Calculated properties

We ran PBEsol on HSE06 geometries on an O vacancy (charge 0; 5.6 Å into the amorphous SiO2 from the interface; nearest its centre are Si at 1.2 Å, Si at 1.3 Å and O at 2.3 Å) in a stack of SiO2 on Si(111) (remark: atoms' shifts narrowly missed their lab check; one small model of the interface) and found that its initial-state O 1s binding-energy shift caused by the defect (one atom 2.6 Å from the defect's centre) is -0.09 eV, its initial-state O 1s binding-energy shift caused by the defect (one atom 2.7 Å from the defect's centre) is 0.13 eV, its initial-state Si 2p binding-energy shift caused by the defect (one atom 3.0 Å from the defect's centre) is -0.03 eV, its initial-state O 1s binding-energy shift caused by the defect (one atom 3.0 Å from the defect's centre) is 0.03 eV, its initial-state Si 2p binding-energy shift caused by the defect (one atom 3.1 Å from the defect's centre) is 0.05 eV and its initial-state O 1s binding-energy shift caused by the defect (one atom 3.2 Å from the defect's centre) is -0.08 eV.